First-principles data

GaN, arsenic-manganese pair (As_N–Mn_Ga), charge 0, spin 2, about C3v symmetry, nucleus: Mn with 3 N at 1.99 to 2.00 Å and 1 As at 2.31 Å, part of the defect and with the most spin by r2SCAN on HSE06 geometries (remark: not checked against measurements) => e²Qq/h (⁵⁵Mn) 124 MHz
monoclinic ZrO₂, manganese dopant on a zirconium site (Mn_Zr), charge -1, spin 2, about C1 symmetry, nucleus: Mn with 6 O at 1.89 to 2.28 Å, part of the defect and with the most spin by DD-PBE0 on HSE06 geometries (remark: not checked against measurements) => e²Qq/h (⁵⁵Mn) -45.3 MHz